Calculations on AlBiO₆Sr₂ (space group Fm-3m) (under an applied pressure of 3 GPa) with rev-vdW-DF2 (remark: doubtful) yield a hole eff. mass (directional harmonic avg.) of 0.969 m0.
Calculations on Al₂GaO₆Sc (space group R3) (uniaxial strain ε = +0.5% along [0001]) with DFT-PBEsol yield a lattice parameter along the a axis of 4.974 angstrom, a cell parameter along the c axis of 13.31 angstrom, a ρ of 4.623 g/cm3, an average nearest-neighbor distance of 1.901 angstrom, a shortest bond length from Ga to its first coordination sphere of 1.949 angstrom and a longest Ga bond length in the first coordination shell of 2.078 angstrom.